Calculated properties

* diamond cubic Si [Fd-3m, no. 227], S_Si-F_i associate, charge 0, spin 1/2, about Cs symmetry, nucleus: S with 3 Si at 2.31 Å and 1 F at 2.47 Å, part of the defect, 2.31 Å from the atom with the most spin: DD-PBE0 on HSE06 geometries (remark: probably depends on the cell's size; sensitive to the k-mesh; the isotropic part lacks core polarization) isotropic ³³S hyperfine constant 94.6 MHz, ³³S axial hyperfine coupling constant b (where A∥ = a + 2b) 3.22 MHz
* monoclinic HfO2 [P21/c, no. 14], Ba_Hf-S_O associate, charge +1, spin 1/2, on the O site with 3 Hf at a mean 2.08 Å, about C1 symmetry, nucleus: S with 2 O at 1.66 to 2.02 Å, 3 Hf at 2.48 to 3.21 Å and 1 Ba at 2.84 Å, part of the defect and with the most spin: PBEsol on HSE06 geometries (remark: this charge is never the stable one; the isotropic part lacks core polarization) isotropic ³³S hyperfine constant 185 MHz, ³³S axial hyperfine coupling constant b (where A∥ = a + 2b) 46.4 MHz